A two-dimensional crystal of ordered CrCl$_{1.5}$Br$_{1.5}$ was studied in MS2, where its harmonic mean of the directional hole effective masses equals 6.396 mₑ and its largest local magnetic moment (spin contribution) equals 2.730 μB.